Simulation summary

1. reaction Al(Me-amd)(CH3)* → Al(CH3)* + Me-amd* on Ru(0001), Me-amd: N,N'-dimethylacetamidinate: RPBE//rev-vdW-DF2 (remark: this method puts whole depositions too far uphill) reaction energy for separately adsorbed reactants and products -0.18 eV
2. WCl3 surface species on an WSi2(112) slab (tetragonal, Si-terminated): optB88-vdW//rev-vdW-DF2 (remark: the same calculation in rev-vdW-DF2 missed its lab check on binding energies) harmonic Gibbs free energy of adsorption at 10 Pa and 200 °C -3.69 eV, harmonic Gibbs free energy of adsorption at 10 Pa and 300 °C -3.41 eV, harmonic Gibbs free energy of adsorption at 10 Pa and 400 °C -3.12 eV
3. gaseous MoH2F4⁻, doublet, anion of: tetrafluorodihydridomolybdenum: ωB97X-D3(BJ) minimum Hirshfeld spin population on any F atom 0.00, maximum Hirshfeld Nα − Nβ on one F atom 0.08
4. an extra Mg atom in amorphous Ta50N32O18, relaxed from the largest voids, mean over sites: DFT (r2SCAN) (remark: this method missed its lab check; a learned potential made the glass; some hops don't start from their lowest state; a lower path may be missing; the glass settled further at some sites; single hops understate the barrier to diffusion) smallest single-jump activation barrier 1.43 eV, solution energy at the saddle point of the lowest-barrier hop, relative to bulk Mg 0.09 eV